Calculated properties

compound, symmetry, theory, remark, net magnetic moment μ [μB per atom]
SrTe2, I4/mcm, rev-vdW-DF2, -, 0.00
NaAg₃O₂, Ibam, HSE, -, 0.00
Sc₂TiPt₃, P4/mmm, revTPSS, -, 0.00
La₃SmCr₄O₁₂, Pm, r²SCAN+U, 4f moments left out, 0.00
Zr3IrN, Cmcm, r²SCAN, -, 0.00
Th3P4-type trihafnium tetranitride, -, r²SCAN+rVV10, -, 0.00
Co₅Ru, Amm2, r²SCAN, -, 1.57
Mg3In2S6, C2/m, GGA-PBEsol, -, 0.00
potassium scandium double molybdate, P3̄m1, r²SCAN+rVV10, -, 0.00
MoBe, Pm3̄m, r²SCAN, -, 0.00
Ag2MgSiSe4, I-4, r²SCAN, -, 0.00
X2-yttrium monosilicate, C2/c, r²SCAN+rVV10, -, 0.00
Ag2CuTaTe4, P-42m, r²SCAN+rVV10, -, 0.00
Ba₃Zr₂S₇, I4/mmm, r²SCAN, -, 0.00
ordered Sc₀.₅Ga₀.₅N, Pna2₁, HSE, -, 0.00
3R-CaGe2, R-3m, r²SCAN, -, 0.00
Hg₃SeS₂, C2, vdW-DF-cx, -, 0.00
Cd₃PCl₃, Pm, r²SCAN, -, 0.00
LuTaC2, R-3m, GGA-PBEsol, -, 0.00
wurtz-stannite Li₂CdGeO₄, -, r²SCANh, -, 0.00
Li₃Ir₂In₃, R3m, r²SCAN+rVV10, -, 0.00
CuMg₂AlSe₄, I4̄, HSE, -, 0.00
KAu5, P6/mmm, r²SCAN, -, 0.00
YTiB₄, Cmmm, r²SCAN, -, 0.08